Computed values

In2Ga5As6Sb in Imm2, neutral As vacancy (site 6 of 6), 28-atom cell; HSE12s; calculated gap between filled and empty levels 0.000 eV
In5GaN6 in R3, no. 146, C-for-N substitution (site 4 of 4), 1-in-12 replacement; BEEF-vdW; calculated gap between filled and empty levels 0.000 eV
BaCa3Pd in I4mm, no. 107, neutral Pd monovacancy, simulation box of 25 atoms; DFT-HSE06; calculated gap between filled and empty levels 0.000 eV
Ga2SeTe2 in Cm, no. 8, Pb-for-Ga substitution (next to 1 Se and 3 Te), 1-in-12 replacement; DFT-PBEsol; calculated gap between filled and empty levels 0.000 eV
In3BAs2Sb2 in P1, no. 1, Fe-for-In substitution (site 1 of 3), 1-in-12 replacement; r2SCANh (remark: doubtful: the moment doesn't fit the electron count, so bands are partly filled on this k-mesh); calculated gap between filled and empty levels 0.000 eV; net spin moment of the cell 4 μB; largest spin moment on one atom 3.386 μB
Ag2SnSe2Te in Cm, no. 8, As-for-Te substitution, 1-in-6 replacement; optB88-vdW; calculated gap between filled and empty levels 0.000 eV
LiNbO2 in P63/mmc, no. 194, Fe-for-Nb substitution, 1-in-8 replacement; DFT-r2SCAN; calculated gap between filled and empty levels 0.000 eV
stannite-type Cu2ZnSnS4; BEEF-vdW; calculated gap between filled and empty levels 0.168 eV
NaHf2VF11 in C2/m, Br substituting for F (site 1 of 5), 1 in 22; r2SCANh; calculated gap between filled and empty levels 3.133 eV; net spin moment of the cell 6 μB; largest spin moment on one atom 2.449 μB
Sb4Te3 in C2/m, no. 12, As-for-Sb substitution (site 4 of 4), 1-in-24 replacement; HSE06+D3(BJ); calculated gap between filled and empty levels 0.000 eV
Pb5Sn2Se7 in P-1, no. 2, In-for-Sn substitution, 1-in-4 replacement; SCAN+rVV10; calculated gap between filled and empty levels 0.000 eV
ZrTe5 in Cmcm, Sn substituting for Zr, 1 in 6; r2SCAN+rVV10; calculated gap between filled and empty levels 0.000 eV
ordered Ga0.5Al0.5P0.75Sb0.25 in C2, no. 5, neutral Sb-on-Al antisite defect, simulation box of 32 atoms; DFT-HSE06; calculated gap between filled and empty levels 0.517 eV
ordered Si0.5Ge0.25Sn0.25 in Fmm2, no. 42, B-for-Si substitution, 1-in-16 replacement; DFT-HSE06; calculated gap between filled and empty levels 0.000 eV; calculated widest gap near the Fermi level 0.282 eV
ilmenite NiTiO3, Pt-for-Ni substitution, 1-in-8 replacement; DFT-HSE06 (remark: not the ground state); calculated gap between filled and empty levels 1.788 eV; net spin moment of the cell 14 μB; largest spin moment on one atom 1.738 μB
Ta3Zn2N in P4132, no. 213, C-for-N substitution, 1-in-4 replacement; DFT-HSE06; calculated gap between filled and empty levels 0.000 eV
SnGe4Si7 in P3m1, no. 156, neutral Sn self-interstitial, simulation box of 36 atoms; DFT-PBEsol; calculated gap between filled and empty levels 0.000 eV
ordered In0.25Ga0.75As0.75Sb0.25 in Pm, no. 6, S-for-As substitution (next to 3 Ga and 1 In), 1-in-12 replacement; DFT-HSE06; calculated gap between filled and empty levels 0.000 eV
Ga2AlBAs4 in R3m, no. 160, neutral B monovacancy, simulation box of 72 atoms; optPBE-vdW; calculated gap between filled and empty levels 0.000 eV
Sn3Ge3Si in Cm, no. 8; HISS; calculated gap between filled and empty levels 0.032 eV
Na2Li2RuO4 in C2/m, no. 12, Mg-for-Li substitution, 1-in-6 replacement; DFT-HSE06 (remark: not the ground state); calculated gap between filled and empty levels 0.511 eV; net spin moment of the cell 5 μB; largest spin moment on one atom 1.257 μB
ordered Sb2Se0.5Te2.5 in R3m, no. 160, P-for-Se substitution, 1-in-4 replacement; rev-vdW-DF2; calculated gap between filled and empty levels 0.000 eV
ZrI2Cl in Amm2, no. 38, S-for-I substitution (site 2 of 3), 1-in-16 replacement; r2SCAN+D3(BJ); calculated gap between filled and empty levels 0.000 eV
BaYAgSSe2 in Cmcm, no. 63, Bi-for-Se substitution, 1-in-12 replacement; DFT-HSE06; calculated gap between filled and empty levels 0.000 eV; net spin moment of the cell 1 μB; largest spin moment on one atom 0.283 μB
CuMoO4-III, Hf-for-Cu substitution, 1-in-4 replacement; LC-ωPBE (remark: not the ground state); calculated gap between filled and empty levels 4.508 eV; net spin moment of the cell 1 μB; largest spin moment on one atom 0.807 μB
FrMnF3 in Pm-3m, no. 221, Fe-for-Mn substitution, 1-in-6 replacement; DFT-PBEsol; calculated gap between filled and empty levels 0.360 eV
BaH2I2O7 in C2/c, no. 15, As-for-O substitution (site 4 of 4), 1-in-14 replacement; DD-RSH-CAM; calculated gap between filled and empty levels 2.931 eV; net spin moment of the cell 1 μB; largest spin moment on one atom 0.376 μB
LaScNiS3 in P21/m, no. 11, P-for-S substitution (4-fold site), 1-in-12 replacement; PBE0; calculated gap between filled and empty levels 0.000 eV
Pb3O4 in Pbam, no. 55, Nb-for-Pb substitution (site 1 of 2), 1-in-12 replacement; AM05; calculated gap between filled and empty levels 0.000 eV
ZrRuI6 in P31m, no. 157, neutral Zr-on-I antisite defect (site 2 of 2), simulation box of 24 atoms; rVV10; calculated gap between filled and empty levels 0.150 eV
ReO2F3 in P21/c, no. 14, Cl-for-O substitution (site 2 of 2), 1-in-16 replacement; DFT-HSE06; calculated gap between filled and empty levels 2.621 eV; net spin moment of the cell 1 μB
ordered In0.2Ga0.8As0.2Sb0.8 in Cm, no. 8, neutral Ga monovacancy (site 4 of 4), simulation box of 30 atoms; DFT-PBEsol; calculated gap between filled and empty levels 0.000 eV